MgAl3GeN5 [C2221] by DD-r²SCANH with spin-orbit coupling -> smallest vertical gap relative to the band gap Eg, both from DD-r2SCANH 0.03 eV
Be4GeTe5 [P3m1] by DD-r²SCANH with spin-orbit coupling -> smallest vertical gap relative to the band gap Eg, both from DD-r2SCANH 0.42 eV
3R-WSe2 by DD-r²SCANH with spin-orbit coupling -> smallest vertical gap relative to the band gap Eg, both from DD-r2SCANH 0.34 eV
Ba(BrO3)2 [Pa-3] by DD-r²SCANH with spin-orbit coupling -> smallest vertical gap relative to the band gap Eg, both from DD-r2SCANH 0.00 eV
Y2O3 [R-3c] by DD-r²SCANH with spin-orbit coupling -> smallest vertical gap relative to the band gap Eg, both from DD-r2SCANH 0.10 eV
CsLiMg3Bi2Se [Aem2] by DD-r²SCANH with spin-orbit coupling -> smallest vertical gap relative to the band gap Eg, both from DD-r2SCANH 0.00 eV
HfNbONS2 [P21] by DD-r²SCANH with spin-orbit coupling -> smallest vertical gap relative to the band gap Eg, both from DD-r2SCANH 0.32 eV
Cs4Te3SeS2 [P1] by DD-r²SCANH with spin-orbit coupling -> smallest vertical gap relative to the band gap Eg, both from DD-r2SCANH 0.05 eV
ordered Hf0.5Ti0.5O2 [I41/a] by DD-r²SCANH with spin-orbit coupling -> smallest vertical gap relative to the band gap Eg, both from DD-r2SCANH 0.16 eV
LaCuO2 [P63/mmc] by DD-r²SCANH with spin-orbit coupling -> smallest vertical gap relative to the band gap Eg, both from DD-r2SCANH 0.09 eV
γ-LiBO2 by DD-r²SCANH -> smallest vertical gap relative to the band gap Eg, both from DD-r2SCANH 0.05 eV
KNaCu6S4 [C2/m] by DD-r²SCANH with spin-orbit coupling -> smallest vertical gap relative to the band gap Eg, both from DD-r2SCANH 0.08 eV
RbCuTeS3 [Pbca] by DD-r²SCANH with spin-orbit coupling -> smallest vertical gap relative to the band gap Eg, both from DD-r2SCANH 0.00 eV
Cs3KHf2O6 [P21/m] by DD-r²SCANH with spin-orbit coupling -> smallest vertical gap relative to the band gap Eg, both from DD-r2SCANH 0.03 eV
As2SeS2 [P21/c] by DD-r²SCANH with spin-orbit coupling -> smallest vertical gap relative to the band gap Eg, both from DD-r2SCANH 0.15 eV
Cs5SnP3 [P21/c] by DD-r²SCANH with spin-orbit coupling -> smallest vertical gap relative to the band gap Eg, both from DD-r2SCANH 0.07 eV
CsAlTiO4 [F-43m] by DD-r²SCANH with spin-orbit coupling -> smallest vertical gap relative to the band gap Eg, both from DD-r2SCANH 0.00 eV
Mg4HgS5 [R3m] by DD-r²SCANH with spin-orbit coupling -> smallest vertical gap relative to the band gap Eg, both from DD-r2SCANH 0.00 eV
Ca5Ti4O13 [Cmc21] by DD-r²SCANH -> smallest vertical gap relative to the band gap Eg, both from DD-r2SCANH 0.00 eV
Cs3GaO3 [P21/c] by DD-r²SCANH with spin-orbit coupling -> smallest vertical gap relative to the band gap Eg, both from DD-r2SCANH 0.00 eV
MgCd2P2 [P-3m1] by DD-r²SCANH with spin-orbit coupling -> smallest vertical gap relative to the band gap Eg, both from DD-r2SCANH 0.31 eV
Al2Si7C7N2 [Cmc21] by DD-r²SCANH -> smallest vertical gap relative to the band gap Eg, both from DD-r2SCANH 0.53 eV
Ca3CdO4 [I4/mmm] by DD-r²SCANH with spin-orbit coupling -> smallest vertical gap relative to the band gap Eg, both from DD-r2SCANH 0.85 eV
MgAl2SiP4 [Pmc21] by DD-r²SCANH -> smallest vertical gap relative to the band gap Eg, both from DD-r2SCANH 0.00 eV
ZnAl2GeN4 [I-42m] by DD-r²SCANH with spin-orbit coupling -> smallest vertical gap relative to the band gap Eg, both from DD-r2SCANH 0.00 eV
V2MoO8 [Cmm2] by DD-r²SCANH with spin-orbit coupling -> smallest vertical gap relative to the band gap Eg, both from DD-r2SCANH 0.49 eV
Ag4CuI5 [I-4] by DD-r²SCANH with spin-orbit coupling -> smallest vertical gap relative to the band gap Eg, both from DD-r2SCANH 0.00 eV
NaSiB3 [R-3m] by DD-r²SCANH -> smallest vertical gap relative to the band gap Eg, both from DD-r2SCANH 0.16 eV
CoAl3O6 [R3] by DD-r²SCANH -> smallest vertical gap relative to the band gap Eg, both from DD-r2SCANH 0.04 eV
ScSbO4 [P21212] by DD-r²SCANH with spin-orbit coupling -> smallest vertical gap relative to the band gap Eg, both from DD-r2SCANH 0.00 eV
Li2O [Fm-3m] by DD-r²SCANH -> smallest vertical gap relative to the band gap Eg, both from DD-r2SCANH 0.53 eV
ZnB2Se4 [I-4] by DD-r²SCANH with spin-orbit coupling -> smallest vertical gap relative to the band gap Eg, both from DD-r2SCANH 0.07 eV